Simulation summary

1. AuPt3Zn4 (space group P4/mmm), iron substituting for platinum (Fe_Pt) (site 2 of 2), 1 in every 12 substituted: r2SCAN meta-GGA substitution energy E_sub 1.63 eV
2. Ca2In8Sn (space group Cmmm), Hf substituting for Ca, 1 in 6: DFT-LDA (remark: doubtful: it includes the strain energy of another functional's geometry) substitution energy E_sub 1.27 eV
3. La2Mo2C3 (space group C2/m), (010) surface, 8.6 Å film: r2SCAN meta-GGA calculated bandgap 0.00 eV
4. Br6MnNa2Pb (space group R3), neutral bromine vacancy (V_Br) (site 1 of 2), calculated in a cell of 30 atoms: r2SCAN meta-GGA total spin moment per cell 14 μB, maximum local spin moment 4.609 μB
5. Cu4In3O8Sc (space group P2/m), phosphorus substituting for oxygen (P_O) (site 2 of 4), 1 in every 16 substituted: DSH calculated largest eigenvalue gap in the neighborhood of the Fermi level 0.862 eV, calculated E_gap (HOMO-LUMO) 0.862 eV, total spin moment per cell 1 μB, maximum local spin moment 0.691 μB
6. InAlS2Se (space group Cmc21), sheet, 2 layers: rev-vdW-DF2 ionization potential (IP) 6.66 eV
7. Al4CuTi5 (space group P4/mmm), neutral copper vacancy (V_Cu), calculated in a cell of 40 atoms: r2SCAN+rVV10 DOS near EF (about ±0.4 eV) 0.848 states/eV per atom
8. Ba2PbBr3I3 (space group P-62m): DFT (PBEsol) Debye temperature derived from elastic moduli 164.3 K